Computed values

Task: estimate the DFT (PBEsol) result for YAu2Al2 [I4/mmm].
Answer: D(E) averaged from about 0.4 eV below to about 0.4 eV above EF 0.501 states/eV per atom

Task: estimate the r2SCAN+D3(BJ)-ATM result for a germanium-for-silicon substitution (Ge_Si) in Ti2Si [I4/mcm] (1-in-8 replacement).
Answer: D(E) averaged from about 0.4 eV below to about 0.4 eV above EF 0.547 states/eV per atom

Task: estimate the MS1 result for an arsenic-for-tellurium substitution (As_Te) (site 1 of 2) in Pt4SSe5Te2 [P3m1] (1-in-6 replacement).
Answer: D(E) averaged from about 0.4 eV below to about 0.4 eV above EF 0.263 states/eV per atom

Task: estimate the r2SCAN meta-GGA result for Ti2WMoSe8 [Imm2].
Answer: D(E) averaged from about 0.4 eV below to about 0.4 eV above EF 0.272 states/eV per atom

Q: What does HSE06 hybrid DFT give for Zr5Zn2Sn [Fmmm]?
A: The D(E) averaged from about 0.4 eV below to about 0.4 eV above EF is 1.069 states/eV per atom.

Q: What does r2SCAN meta-GGA give for Ga substituting for Al in NbCo3Ni3Al [Amm2] (1 in 4)?
A: The D(E) averaged from about 0.4 eV below to about 0.4 eV above EF is 0.714 states/eV per atom, the spin polarisation near the Fermi level is -43.34 %, the total spin moment ms of the cell is 15.41 μ_B and the largest single-site spin moment (m_max) is 1.464 μ_B.

Task: estimate the r2SCAN+SOC result for IrB [P-6m2].
Answer: D(E) averaged from about 0.4 eV below to about 0.4 eV above EF 0.318 states/eV per atom

Task: estimate the LAK result for a calcium-for-silver substitution (Ca_Ag) in AgSnBi [F-43m] (1-in-8 replacement).
Answer: D(E) averaged from about 0.4 eV below to about 0.4 eV above EF 0.329 states/eV per atom

Task: estimate the r2SCAN meta-GGA result for a neutral Si vacancy in MoIrSi [Pnma] (24-atom cell).
Answer: D(E) averaged from about 0.4 eV below to about 0.4 eV above EF 0.625 states/eV per atom

Q: What does PBEsol+SOC give for AuAl [Pnma]?
A: The D(E) averaged from about 0.4 eV below to about 0.4 eV above EF is 0.242 states/eV per atom.

Task: estimate the DFT (PBEsol) result for PdAu3Cu2In3 [P-62m].
Answer: D(E) averaged from about 0.4 eV below to about 0.4 eV above EF 0.327 states/eV per atom

Task: estimate the r2SCAN meta-GGA result for Mn12Ge2SnSi [Fm-3].
Answer: D(E) averaged from about 0.4 eV below to about 0.4 eV above EF 0.638 states/eV per atom, spin polarisation near the Fermi level -55.62 % and largest single-site spin moment (m_max) 3.739 μ_B